First-principles data

WPd12Sn3 [P4/mmm], neutral W-on-Sn antisite (site 2 of 2), 32-atom cell | DFT (r2SCAN) | density of states within about 0.4 eV of the Fermi level: 0.668 states/eV per atom
rhombohedral SrMg₄AgZn₂ intermetallic [R3̄m], Mgᵢ⁰, simulation box of 32 atoms | DFT (PBEsol) | largest shift of a host atom: 0.769 Å
monoclinic SrAu₈Ag₃ intermetallic [Cm] | DFT (PBEsol) | formation energy: -0.17 eV per atom
triclinic Sn₄Ge₄Se₇S [P1] | MACE-MPA-0 (machine-learned potential) (remark: doubtful: it includes the strain energy of another functional's geometry) | energy of mixing from SnGeS2 and SnGeSe2 in the P21/c structure: 3.095 meV/atom
LaPdHg [P31m], neutral Hg vacancy, 27-atom cell, from the pure elements | r²SCAN+SOC (remark: doubtful: it includes the strain energy of another functional's geometry) | formation energy: 1.80 eV
Ra₂AuO₃ (radium gold oxide), (001)-oriented slab, thickness ≈ 13 Å, indices referred to the ordered cell | DFT (PBEsol) | lattice constant a: 3.854 Å | lattice constant b: 4.474 Å | mean distance to the nearest neighbour: 2.298 Å | height between the outermost atoms: 10.78 Å
Sc3Si [Pnma], neutral Sc vacancy (12-fold site), 32-atom cell, Sc-rich | PET-OMAD-S (machine-learned potential) | formation energy: 2.42 eV
Co (cobalt), (0001)-oriented slab, t ≈ 10 Å, outermost Co atoms replaced with Rh | PBEsol+DMFT | largest lasting moment of a d shell in the paramagnet: 0.777 μB | largest instantaneous moment of a d shell: 1.643 μB | mass enhancement of the quasiparticles: 1.925
monoclinic CoIrPt₄Al₈ intermetallic [C2/m] | DFT (r2SCAN) | density of states within about 0.4 eV of the Fermi level: 0.173 states/eV per atom | energy of mixing from CoPt2Al4 and IrPt2Al4 in the R-3m structure: 3.507 meV/atom
tetragonal ScZr₄N₄ (scandium zirconium nitride) [I4/m], C_N, 1/16 substitution | hybrid DFT (HSE06) | substitution energy: 1.43 eV
trigonal In₃AlGa₂Sb₆ (indium aluminum gallium antimonide) [P31m] | MACE-MPA-0 (machine-learned potential) | formation energy: -0.13 eV per atom
monoclinic AsS (arsenic monosulfide) [C2/m] | rVV10 | lattice constant a: 12.90 Å | lattice constant b: 3.462 Å | lattice constant c: 4.372 Å
rhombohedral NiSe (nickel selenide) [R3̄m], Sb_Ni, 1/14 substitution | PET-OMat-S (machine-learned potential) (remark: doubtful: it includes the strain energy of another functional's geometry) | substitution energy: 1.11 eV
rhombohedral Lu₂C₃N₆ [R32], P_N, 1/24 substitution | hybrid DFT (HSE06) | computed widest gap near the Fermi level: 4.053 eV | computed gap between filled and empty levels: 4.053 eV
cubic NbPdCu₄ intermetallic [F4̄3m], Mn_Nb, 1/4 substitution | SOGGA | density of states within about 0.4 eV of the Fermi level: 0.515 states/eV per atom | spin polarisation near the Fermi level: -0.18 % | net spin moment of the cell: 4.177 μB | largest spin moment on one atom: 3.932 μB
pyrite-type PbO2 [Pa-3], Ir substituting for Pb, 1 in 8 | vdW-DF-C09 (remark: doubtful: the moment doesn't fit the electron count, so bands are partly filled on this k-mesh) | computed gap between filled and empty levels: 0.000 eV
Pt₃TaTeSe₇, atomically thin sheet | DFT (r2SCAN) | density of states within about 0.4 eV of the Fermi level: 0.402 states/eV per atom
trigonal In₃Ga₃As₂Sb₄ [P3m1], Cd_In (site 1 of 3), 1/9 substitution | DFT (LDA) (remark: doubtful) | net spin moment of the cell: 0.334 μB | largest spin moment on one atom: 0.033 μB
tetragonal Mg₂Zn₃S₅ (magnesium zinc sulfide) [I4̄m2], (100) slab, 3.9 Å thick film | DFT (LDA) | ionization energy: 6.41 eV
Ti2V2GaS8 [Imm2] | DFT (PBEsol) | density of states within about 0.4 eV of the Fermi level: 0.516 states/eV per atom | spin polarisation near the Fermi level: -1.23 % | largest spin moment on one atom: 0.325 μB
monoclinic YbFeGe (ytterbium iron germanide) [C2/m] | DFT (PBEsol) | computed band gap: 0.00 eV
hexagonal Ru₅Ir intermetallic [P6̄2m], (101̄0) slab, 8.1 Å thick film | r²SCAN+SOC | surface energy: 3.64 J/m²
monoclinic Pb₅SSe₂Te₂ [C2/m], (010) slab, 4.4 Å thick film | hybrid DFT (HSE06) | computed band gap: 1.89 eV
monoclinic BaAl₄Se₇ (barium aluminum selenide) [Pc], Seᵢ⁰, 24-atom supercell, elemental reference states | DFT (LDA) (remark: doubtful: it includes the strain energy of another functional's geometry) | formation energy: 0.90 eV
monoclinic K₄InBrCl₄ [Cm] | SCAN+rVV10 (remark: doubtful) | electron effective mass: 0.67 electron masses
tetragonal NbRuNiAl intermetallic [I4̄m2], (100) slab, 4.0 Å thick film | hybrid DFT (HSE06) (remark: doubtful: it includes the strain energy of another functional's geometry) | surface energy: 2.36 J/m²
triclinic SbGaTe₃ [P1̄], Ga_Te⁰ (site 3 of 3), simulation box of 30 atoms | r²SCAN+D3(BJ) | mean outward shift of the defect site's first shell of neighbours: -0.364 Å | largest shift of a host atom: 1.020 Å
Ti2VC [P63/mmc], (11-20) surface, 5.9 Å film | r²SCAN+rVV10 | work function: 3.28 eV
tetragonal AgCuAl intermetallic [I4mm], (100) slab, 4.7 Å thick film | DFT (PBEsol) | computed band gap: 0.00 eV
monoclinic MgP₄ (magnesium tetraphosphide) [P2₁/c] | r²SCANh | computed band gap: 1.26 eV
monoclinic Fe₄NiIn₂ intermetallic [C2/m] | DFT (r2SCAN) | magnetic moment: 1.52 μB per atom
CdClI, F_Cl in a sheet, 1/12 substitution | DFT (r2SCAN) | substitution energy: -1.42 eV